Computed values

tetragonal Ti2PbBaO6 (I4mm, tetragonal) by LAK (remark: doubtful: it includes the strain energy of another functional's geometry) → ΔE_mix vs. P4mm PbTiO3 and P4mm BaTiO3 6.113 meV per atom